crystal & symmetry & system & method & strain energy E$_s$ [meV/atom] & σ (uniaxial, tension positive) [GPa] \\
\hline
BaO$_6$PbTi$_2$ & No. 25 & -1% [001] uniaxial strain & PBEsol & 0.275 & -0.602 \\